Within r2SCAN+rVV10, OsTlOCl4 (C2/m) (ε_biax = +2% in the (100) plane) is found to have a lowest optical phonon at the zone centre (negative if imaginary) of 38.94 cm⁻¹.

Cs2SiS3 (C2/m) (ε_[010] = -1.5%, uniaxial) was studied in r2SCAN, where its lowest optical phonon at the zone centre (negative if imaginary) equals 29.91 cm⁻¹, its mean electronic relative permittivity equals 3.289 and its long-wavelength refractive index (mean over directions) equals 1.813.

ordered InP0.4As0.2Sb0.4 (R3m) was studied in PBEsol, where its lowest optical phonon at the zone centre (negative if imaginary) equals 25.71 cm⁻¹.

SrIrO6I (P312) was studied in HSE06, where its lowest optical phonon at the zone centre (negative if imaginary) equals 123.0 cm⁻¹.